rhombohedral Hg1 S1 Te1 Zn1 (R3m, No. 160) by GGA-PBE → theoretical band gap 0.0 eV
RbMg2AsSe (I-4m2), -1.5% biaxial strain in the (001) plane by PET-OMAD-S+D3(BJ) (machine-learned potential) (remark: without LO-TO splitting) → highest zone-center phonon frequency 336 cm⁻¹
trigonal Hf1 N3 Ti1 V1 (P-3m1, No. 164), P-3m1 configuration, 33% heteroatomic pairs by PET-OMat-S (machine-learned potential) → formation energy -1.5 eV per atom
tetragonal Ir1 Ru1 (P4/mmm, No. 123) by SevenNet-0 (machine-learned potential) → volume 14 Å³ per atom
cubic C1 Ti1 (Fm-3m, No. 225), constrained to the VC lattice by GGA-PBE → bulk modulus 398 GPa [measured: unstrained C1 Ti1 (cubic, Fm-3m): bulk modulus = 242 GPa (polycrystal, 293 K)]
hexagonal S8 V1 W3 (P-6m2, No. 187), -0.75% (0001) biaxial strain by PBE+D3(BJ) → strain normal to the (0001) plane 0.248 %
TaNb3C4 (Pmmm), +1.5% uniaxial strain along [001] by GGA-PBEsol → density of states within about 0.2 eV of the Fermi level 0.338 states/eV per atom, energy relative to the unstrained cell 3.472 meV/atom, uniaxial stress, positive in tension 6.682 GPa
tetragonal Ge5 N8 Si1 (I-4, No. 82), +1% (001) biaxial strain by r2SCAN meta-GGA → volume 11 Å³ per atom